DFT results

[r2SCAN] Cu2Si2Tb (I4/mmm): plasma energy ħω_p = 5.13 eV, root-mean-square Fermi velocity = 8.21 ×10⁵ m/s, ρ0λ product = 15.8 ×10⁻¹⁶ Ω m², lowest plasma frequency ωp = 5.12 eV, largest principal value of ωp = 5.14 eV, resistivity–mean free path product along the best axis = 14.0 ×10⁻¹⁶ Ω m²
[r2SCAN] Al3FeLa3Si2 (P-62m): plasma energy ħω_p = 0.99 eV, root-mean-square Fermi velocity = 1.63 ×10⁵ m/s, ρ0λ product = 87.6 ×10⁻¹⁶ Ω m², lowest plasma frequency ωp = 0.94 eV, largest principal value of ωp = 1.09 eV, resistivity–mean free path product along the best axis = 77.1 ×10⁻¹⁶ Ω m²
[r2SCAN] CrMo4W4 (Fmmm): plasma energy ħω_p = 7.10 eV, root-mean-square Fermi velocity = 7.75 ×10⁵ m/s, ρ0λ product = 7.99 ×10⁻¹⁶ Ω m², lowest plasma frequency ωp = 6.78 eV, largest principal value of ωp = 7.38 eV, resistivity–mean free path product along the best axis = 7.30 ×10⁻¹⁶ Ω m²
[r2SCAN] AuMg6Pt2 (Immm): plasma energy ħω_p = 6.15 eV, root-mean-square Fermi velocity = 10.0 ×10⁵ m/s, ρ0λ product = 13.9 ×10⁻¹⁶ Ω m², lowest plasma frequency ωp = 6.09 eV, largest principal value of ωp = 6.25 eV, resistivity–mean free path product along the best axis = 13.3 ×10⁻¹⁶ Ω m²
[r2SCAN] LaSc2Au4Al (R-3m): plasma energy ħω_p = 2.48 eV, root-mean-square Fermi velocity = 3.20 ×10⁵ m/s, ρ0λ product = 29.8 ×10⁻¹⁶ Ω m², lowest plasma frequency ωp = 2.32 eV, largest principal value of ωp = 2.55 eV, resistivity–mean free path product along the best axis = 27.7 ×10⁻¹⁶ Ω m²
[r2SCAN] SrGe2 (P63mc): plasma energy ħω_p = 1.32 eV, root-mean-square Fermi velocity = 4.36 ×10⁵ m/s, ρ0λ product = 146 ×10⁻¹⁶ Ω m², lowest plasma frequency ωp = 1.10 eV, largest principal value of ωp = 1.41 eV, resistivity–mean free path product along the best axis = 128 ×10⁻¹⁶ Ω m²
[r2SCAN] Ir5La8Pt (I-4): plasma energy ħω_p = 2.68 eV, root-mean-square Fermi velocity = 4.12 ×10⁵ m/s, ρ0λ product = 29.7 ×10⁻¹⁶ Ω m², lowest plasma frequency ωp = 2.62 eV, largest principal value of ωp = 2.71 eV, resistivity–mean free path product along the best axis = 29.1 ×10⁻¹⁶ Ω m²
[r2SCAN] Hg3Li (P6_3/mmc): plasma energy ħω_p = 6.53 eV, root-mean-square Fermi velocity = 11.2 ×10⁵ m/s, ρ0λ product = 13.5 ×10⁻¹⁶ Ω m², lowest plasma frequency ωp = 5.93 eV, largest principal value of ωp = 7.58 eV, resistivity–mean free path product along the best axis = 10.4 ×10⁻¹⁶ Ω m²
[r2SCAN] IrSc2Si3 (Cm): plasma energy ħω_p = 3.55 eV, root-mean-square Fermi velocity = 3.82 ×10⁵ m/s, ρ0λ product = 16.2 ×10⁻¹⁶ Ω m², lowest plasma frequency ωp = 2.97 eV, largest principal value of ωp = 4.01 eV, resistivity–mean free path product along the best axis = 12.6 ×10⁻¹⁶ Ω m²
[r2SCAN] Ag2AlLi2 (C2/m): plasma energy ħω_p = 7.61 eV, root-mean-square Fermi velocity = 10.4 ×10⁵ m/s, ρ0λ product = 9.23 ×10⁻¹⁶ Ω m², lowest plasma frequency ωp = 6.38 eV, largest principal value of ωp = 8.17 eV, resistivity–mean free path product along the best axis = 8.28 ×10⁻¹⁶ Ω m²
[r2SCAN] Ge3LaRu (I4mm): plasma energy ħω_p = 4.00 eV, root-mean-square Fermi velocity = 5.58 ×10⁵ m/s, ρ0λ product = 18.4 ×10⁻¹⁶ Ω m², lowest plasma frequency ωp = 3.48 eV, largest principal value of ωp = 4.86 eV, resistivity–mean free path product along the best axis = 12.7 ×10⁻¹⁶ Ω m²
[r2SCAN] Al2LaPdRh (P4/nmm): plasma energy ħω_p = 3.84 eV, root-mean-square Fermi velocity = 4.57 ×10⁵ m/s, ρ0λ product = 16.8 ×10⁻¹⁶ Ω m², lowest plasma frequency ωp = 3.01 eV, largest principal value of ωp = 4.19 eV, resistivity–mean free path product along the best axis = 13.9 ×10⁻¹⁶ Ω m²
[r2SCAN] ScCu4Ga2 (R-3m): plasma energy ħω_p = 5.37 eV, root-mean-square Fermi velocity = 5.59 ×10⁵ m/s, ρ0λ product = 10.5 ×10⁻¹⁶ Ω m², lowest plasma frequency ωp = 4.45 eV, largest principal value of ωp = 5.78 eV, resistivity–mean free path product along the best axis = 9.40 ×10⁻¹⁶ Ω m²
[r2SCAN] YMgAg6 (C2/m): plasma energy ħω_p = 5.07 eV, root-mean-square Fermi velocity = 6.77 ×10⁵ m/s, ρ0λ product = 13.9 ×10⁻¹⁶ Ω m², lowest plasma frequency ωp = 4.51 eV, largest principal value of ωp = 5.37 eV, resistivity–mean free path product along the best axis = 12.6 ×10⁻¹⁶ Ω m²
[r2SCAN] AsCrMn (P4/nmm): plasma energy ħω_p = 1.08 eV, root-mean-square Fermi velocity = 2.31 ×10⁵ m/s, ρ0λ product = 104 ×10⁻¹⁶ Ω m², lowest plasma frequency ωp = 0.93 eV, largest principal value of ωp = 1.15 eV, resistivity–mean free path product along the best axis = 90.5 ×10⁻¹⁶ Ω m²
[r2SCAN] GeIr3Y4 (Pmm2): plasma energy ħω_p = 2.53 eV, root-mean-square Fermi velocity = 3.29 ×10⁵ m/s, ρ0λ product = 27.4 ×10⁻¹⁶ Ω m², lowest plasma frequency ωp = 1.51 eV, largest principal value of ωp = 3.29 eV, resistivity–mean free path product along the best axis = 16.5 ×10⁻¹⁶ Ω m²
[r2SCAN] Ag2Pt5Zn (I4/mmm): plasma energy ħω_p = 4.15 eV, root-mean-square Fermi velocity = 3.66 ×10⁵ m/s, ρ0λ product = 13.5 ×10⁻¹⁶ Ω m², lowest plasma frequency ωp = 3.13 eV, largest principal value of ωp = 4.58 eV, resistivity–mean free path product along the best axis = 10.5 ×10⁻¹⁶ Ω m²
[r²SCAN+rVV10] Ba2BiTe (Cmcm): plasma energy ħω_p = 0.56 eV, root-mean-square Fermi velocity = 2.64 ×10⁵ m/s, ρ0λ product = 481 ×10⁻¹⁶ Ω m², lowest plasma frequency ωp = 0.25 eV, largest principal value of ωp = 0.73 eV, resistivity–mean free path product along the best axis = 357 ×10⁻¹⁶ Ω m²
[r2SCAN] LaAu10Bi (Pmmm): plasma energy ħω_p = 3.99 eV, root-mean-square Fermi velocity = 5.85 ×10⁵ m/s, ρ0λ product = 19.6 ×10⁻¹⁶ Ω m², lowest plasma frequency ωp = 3.24 eV, largest principal value of ωp = 5.04 eV, resistivity–mean free path product along the best axis = 13.6 ×10⁻¹⁶ Ω m²
[r2SCAN] In3La2Si (Pmm2): plasma energy ħω_p = 2.99 eV, root-mean-square Fermi velocity = 4.68 ×10⁵ m/s, ρ0λ product = 27.5 ×10⁻¹⁶ Ω m², lowest plasma frequency ωp = 2.65 eV, largest principal value of ωp = 3.41 eV, resistivity–mean free path product along the best axis = 21.6 ×10⁻¹⁶ Ω m²
[r2SCAN] Fe5Ga (C2/m): plasma energy ħω_p = 5.65 eV, root-mean-square Fermi velocity = 5.63 ×10⁵ m/s, ρ0λ product = 9.95 ×10⁻¹⁶ Ω m², lowest plasma frequency ωp = 5.29 eV, largest principal value of ωp = 5.88 eV, resistivity–mean free path product along the best axis = 9.33 ×10⁻¹⁶ Ω m²
[r2SCAN] Pt4Sn4Sr3 (I-43m): plasma energy ħω_p = 3.31 eV, root-mean-square Fermi velocity = 4.34 ×10⁵ m/s, ρ0λ product = 20.4 ×10⁻¹⁶ Ω m²
[r2SCAN] AgLa2Rh (P2_1/m): plasma energy ħω_p = 3.35 eV, root-mean-square Fermi velocity = 4.01 ×10⁵ m/s, ρ0λ product = 19.0 ×10⁻¹⁶ Ω m², lowest plasma frequency ωp = 2.87 eV, largest principal value of ωp = 4.03 eV, resistivity–mean free path product along the best axis = 13.7 ×10⁻¹⁶ Ω m²
[r2SCAN] Al12IrY4 (Im-3m): plasma energy ħω_p = 3.54 eV, root-mean-square Fermi velocity = 6.19 ×10⁵ m/s, ρ0λ product = 25.3 ×10⁻¹⁶ Ω m²
[r²SCAN+rVV10] Y5GaTe4 (I4/m): plasma energy ħω_p = 3.52 eV, root-mean-square Fermi velocity = 6.27 ×10⁵ m/s, ρ0λ product = 25.3 ×10⁻¹⁶ Ω m², lowest plasma frequency ωp = 3.33 eV, largest principal value of ωp = 3.86 eV, resistivity–mean free path product along the best axis = 21.1 ×10⁻¹⁶ Ω m²
[r2SCAN] Cr4CuMnSe8 (F-43m): plasma energy ħω_p = 1.68 eV, root-mean-square Fermi velocity = 2.88 ×10⁵ m/s, ρ0λ product = 52.7 ×10⁻¹⁶ Ω m², transport spin polarization Pt = 100 %
[r2SCAN] Ca3AgIn3Sn2 (P-62m): plasma energy ħω_p = 3.19 eV, root-mean-square Fermi velocity = 7.03 ×10⁵ m/s, ρ0λ product = 35.6 ×10⁻¹⁶ Ω m², lowest plasma frequency ωp = 3.05 eV, largest principal value of ωp = 3.45 eV, resistivity–mean free path product along the best axis = 27.8 ×10⁻¹⁶ Ω m²
[r2SCAN] Pt2SrZn3 (P6/mmm): plasma energy ħω_p = 4.80 eV, root-mean-square Fermi velocity = 6.83 ×10⁵ m/s, ρ0λ product = 15.7 ×10⁻¹⁶ Ω m², lowest plasma frequency ωp = 3.87 eV, largest principal value of ωp = 6.26 eV, resistivity–mean free path product along the best axis = 10.3 ×10⁻¹⁶ Ω m²
[r2SCAN] Pt4Sr2Zn5 (Fmmm): plasma energy ħω_p = 3.80 eV, root-mean-square Fermi velocity = 7.09 ×10⁵ m/s, ρ0λ product = 25.7 ×10⁻¹⁶ Ω m², lowest plasma frequency ωp = 2.08 eV, largest principal value of ωp = 5.57 eV, resistivity–mean free path product along the best axis = 12.9 ×10⁻¹⁶ Ω m²
[r2SCAN] Mn2Pt9Ta (P4/mmm): plasma energy ħω_p = 3.99 eV, root-mean-square Fermi velocity = 3.62 ×10⁵ m/s, ρ0λ product = 12.8 ×10⁻¹⁶ Ω m², lowest plasma frequency ωp = 3.39 eV, largest principal value of ωp = 4.26 eV, resistivity–mean free path product along the best axis = 11.5 ×10⁻¹⁶ Ω m²
[r2SCAN] AlFe3Ta2 (P6_3/mmc): plasma energy ħω_p = 1.93 eV, root-mean-square Fermi velocity = 2.07 ×10⁵ m/s, ρ0λ product = 30.6 ×10⁻¹⁶ Ω m², lowest plasma frequency ωp = 1.83 eV, largest principal value of ωp = 2.11 eV, resistivity–mean free path product along the best axis = 25.8 ×10⁻¹⁶ Ω m²
[r2SCAN] Bi2Hf6Ru (P-62m): plasma energy ħω_p = 3.26 eV, root-mean-square Fermi velocity = 3.89 ×10⁵ m/s, ρ0λ product = 18.7 ×10⁻¹⁶ Ω m², lowest plasma frequency ωp = 1.79 eV, largest principal value of ωp = 5.06 eV, resistivity–mean free path product along the best axis = 7.94 ×10⁻¹⁶ Ω m²